Simulation summary

Sn3GeO4 (space group Cm, #8), pressure: 8 GPa | DFT-PBEsol | mean electron effective mass 0.24 electron masses